DFT results

r²SCAN+rVV10 predicts that an isolated slab with 6 metal-atom layers built from bulk P42/nmc HfO2 in the (110) orientation (indexed in a 3.6 × 3.6 × 5.2 Å basis, double-sided NH3 adsorption, 2 per side per 26 Å² cell) (remark: not checked against measurements; it may have no barrier to the lower form; only metastable) has a layer-averaged bond length for cation layer 1 (layer 1 outermost, both faces averaged) of 2.162 Å, a layer-averaged bond length for cation layer 2 (layer 1 outermost, both faces averaged) of 2.135 Å and a layer-averaged bond length for cation layer 3 (layer 1 outermost, both faces averaged) of 2.146 Å.
RPBE//rev-vdW-DF2 predicts that the surface reaction CH3CH2OH* → CH3CHOH* + H* on the (0001) face of ruthenium at an initial methylcyclopentadienyl (MeCp) coverage of 1.9 nm⁻² (1.59 nm² surface supercell) (remark: not checked against measurements) has a reaction energy for separately adsorbed reactants and products of 0.15 eV.
PBEsol ΔSCF on r²SCAN+rVV10 geometries gives a surface Si atom (bonded to 3 C, and to C and Zn of the adsorbate; 0.1 Å below the adsorbate-free surface's top heavy atom) beside reacted ZnEt2 (split into C2H5Zn (on C and Si) and C2H5 (on Si)) on bare 4H-SiC(11-20) (coverage 0.93 × 10¹⁴ cm⁻²) (remark: its lab check passed, but had no case like this; other products may be lower) an EB(Si 2p3/2) (adsorbate-free surface E_vac = 0, calibrated to one experimental line) of 105.59 eV and a ΔEB(Si 2p3/2) relative to the substrate line of 0.02 eV.
r²SCAN+rVV10 gives a loss peak (mostly the Mo-N stretch of N bonded to Mo and Si) in the infrared difference spectrum (after less before, reacting groups only, field normal to the surface, 20 cm-1 line width) of the step N-MoCl4* + NH3 → N-MoCl3(NH2)* + HCl (earlier: MoCl5 binds at N-H and loses Cl as HCl; one surface proton had also moved) on β-Si3N4(0001) with 6.0 NH2 and 6.0 NH per nm² (1.5 nm² cell) (remark: not checked against measurements; the product may have lower forms) a loss of infrared intensity per cell, expressed as that of a single line of equal height of 140 km/mol.
r²SCAN+rVV10 on rev-vdW-DF2 geometries predicts that an ordered monolayer of the phosphonic acid C11H26NO3P (R-PO(OH)2 → RPO3H* + H*, R = 11-aminoundecyl, H* on a surface anion) on clean (-111) surface of monoclinic ZrO2 (4.51 × 10¹⁴ molecules/cm², 2 per cell) (remark: not checked against measurements; a proton has passed between the heads, so the equation gives their average form) has a per-molecule reaction energy ΔEr (from the uncoated surface and gaseous reactant, ΔEr < 0 favorable) of -3.72 eV.
rev-vdW-DF2 predicts that CH3NC(CH3)O(ads) → CH3C(O)NCH2(ads) + H(ads) on the Co(0001) surface (remark: not checked against measurements) has a reaction energy for separately adsorbed reactants and products of 0.01 eV.
HSE06 predicts that a platinum dopant on a titanium site in rutile (TiO2) (charge -1, spin 1/2, about D2h symmetry, nucleus: O with 2 Ti at 1.87 to 1.88 Å and 1 Pt at 2.08 Å, 2.08 Å from the atom with the most spin, mean of 2 alike) has a ¹⁷O A_iso of -91.8 MHz, a ¹⁷O anisotropic hfi parameter (A∥ − a)/2 of -2.20 MHz, a ¹⁷O CQ of -4.81 MHz, an asymmetry of the EFG tensor of 0.30, a spin density integrated over the atom's Voronoi cell of 0.040 electrons and a PAW-sphere s spin population of the atom of 0.010 electrons.
LAK on r²SCAN geometries predicts that an O atom (bonded to 3 Ga; 2.79 Å from the defect) at interstitial H (charge -1; as H on metal; nearest metals Ga at 1.6 Å, Ga at 2.5 Å, Ga at 2.9 Å, Ga at 3.0 Å and Ga at 3.2 Å) in non-crystalline Ga-Zn oxide of metal composition Ga:Zn = 2:1 (remark: such values missed their lab check; a learned potential made the glass; usually not the lowest form at this charge) has a ¹⁷O quadrupolar coupling constant C_Q of 5.55 MHz.